Computed values

Crystal; Space group; Case; Theory; Remark; Result
monoclinic HfO2; P21/c; Si on Hf's site next to W on Hf's site, charge -1, spin 1/2, about C1 symmetry, nucleus: O with 1 Si at 1.70 Å and 2 Hf at 2.13 Å, 5.72 Å from the atom with the most spin; r2SCAN on HSE06 geometries; "may be spin-contaminated; in a test radical the isotropic part was over 25% off the all-electron value"; "¹⁷O A_iso 33.2 MHz; ¹⁷O anisotropic hfi parameter (A∥ − a)/2 7.55 MHz"
monoclinic zirconia; -; Ru_Zr, charge +2, spin 1, about C1 symmetry, nucleus: O with 1 Ru at 1.99 Å and 2 Zr at 2.12 to 2.13 Å, 1.99 Å from the atom with the most spin; PBEsol on HSE06 geometries; the ground state is unsure; "¹⁷O A_iso -3.81 MHz; ¹⁷O anisotropic hfi parameter (A∥ − a)/2 -3.96 MHz; ¹⁷O NQCC -5.59 MHz; atomic spin population (Voronoi partitioning) 0.052 electrons"
sapphire (alumina); -; Mg_Al-Cu_i associate, charge +1, spin 1/2, about C1 symmetry, nucleus: O with 4 Al at 1.90 to 2.08 Å and 1 Cu at 2.09 Å, 2.09 Å from the atom with the most spin; HSE06; -; "¹⁷O A_iso 4.06 MHz; ¹⁷O anisotropic hfi parameter (A∥ − a)/2 -0.62 MHz; ¹⁷O NQCC 2.10 MHz; electric field gradient asymmetry parameter 0.59; atomic spin population (Voronoi partitioning) -0.004 electrons; atomic p spin population ρp (PAW sphere) -0.002 electrons"
rutile germanium dioxide; P42/mnm, #136; Si_Ge-V_O associate, charge +1, spin 1/2, about C2v symmetry, nucleus: O with 3 Ge at 1.88 to 1.90 Å, 1.9 Å from the atom with the most spin, mean of 4 alike; DD-PBE0 on HSE06 geometries; this charge is never the stable one; "¹⁷O A_iso -47.9 MHz; ¹⁷O anisotropic hfi parameter (A∥ − a)/2 -5.26 MHz; ¹⁷O NQCC 8.01 MHz; atomic spin population (Voronoi partitioning) 0.040 electrons"
HfZrO4; Pc; Al on Hf's site next to Ti on Hf's site, polar orthorhombic phase, Hf and Zr in alternate (001) planes, charge 0, spin 1/2, about C1 symmetry, nucleus: O with 1 Ti at 1.84 Å, 1 Zr at 2.26 Å and 1 Hf at 2.37 Å, 2.77 Å from the atom with the most spin; HSE06; a lower, rearranged state exists; "¹⁷O A_iso -7.06 MHz; ¹⁷O anisotropic hfi parameter (A∥ − a)/2 -5.73 MHz; ¹⁷O NQCC 1.91 MHz; electric field gradient asymmetry parameter 0.32; atomic spin population (Voronoi partitioning) 0.033 electrons; spin-up minus spin-down s occupation in the atom's PAW sphere 0.001 electrons"